Computed values

Ru(0001), with a quarter layer of O in hcp hollows (2×2), band of the C-C stretch of CH bonded to two C and two Ru (mixed with the bend of CH bonded to two C and two Ru; C-C stretch of CH bonded to two C and Ru; one mode per cell) at the reacting site after the step RuCp2 → C10H9Ru* + H* (RuCp2 dissociates at a C-H bond of a ring), 1.0 nm² cell / GGA-PBEsol (remark: not checked against measurements; the product may have lower forms) / infrared intensity (per cell, field normal to the surface) 1.0 km/mol
interface model of orthorhombic Hf0.5Zr0.5O2(100) on a-SiO2, Si atom (bonded to 4 O at 1.58 to 1.69 Å; 3.2 Å from the defect's centre; 1.0 Å into the amorphous SiO2 from the interface) at an O vacancy with added Cl (charge +3; 0.5 Å into the amorphous SiO2 from the interface) in a stack / HSE06 ΔSCF (remark: atoms' shifts narrowly missed their lab check; one small model of the interface; the alloy is an ordered stand-in; the frozen core made Si's shifts 12% too large in test molecules) / core-level Si 2p binding-energy shift (relative to the mean line inside the amorphous SiO2 without the defect) 1.12 eV